DFT results

formula & case & functional & remark & result \\
\hline
Ru(10$\bar{1}$0) with subsurface interstitial B & 1.4 B atoms/nm², lowest-energy site within 2.15 Å below the surface & RPBE on rescaled rev-vdW-DF2 geometries & the same calculation in rev-vdW-DF2 missed its lab check on pure metals; a host atom moved far off its site & ΔE$_{abs}$ for BH$_3$(g) → B(abs) + 3/2 H$_2$(g) (negative if exothermic) -0.49 eV; energy relative to the B adatom 0.60 eV \\
TiN(100) with H in subsurface interstitial sites & 1.4 H atoms/nm², lowest-energy site within 2.15 Å below the surface & RPBE on rescaled rev-vdW-DF2 geometries & the same calculation in rev-vdW-DF2 missed its lab check on pure metals & hydrogen absorption energy E$_{abs}$ referenced to gas-phase 1/2 H$_2$ (negative values are exothermic) 2.03 eV \\
subsurface interstitial P under the Ti(0001) surface & 1.9 P atoms/nm², most stable site 2.15 to 4.3 Å deep & BEEF-vdW on rescaled rev-vdW-DF2 geometries & the same calculation in rev-vdW-DF2 missed its lab check on pure metals; magnetic, but relaxed without spin; a whole plane shifted sideways, so it may depend on the slab's size & ΔE$_{abs}$ for PH$_3$(g) → P(abs) + 3/2 H$_2$(g) (negative if exothermic) -1.51 eV; energy relative to the P adatom 0.72 eV \\